Computed values

According to PBEsol on HSE06 geometries, a pair made of a Mg substitutional on Al and a Mg substitutional on Al in sapphire (Al2O3) (charge -1, spin 1/2, about C1 symmetry) has a net spin on all the Al atoms of 0.00 electrons, a net spin on all the Mg atoms of 0.00 electrons and a net spin on all the O atoms of 1.00 electrons.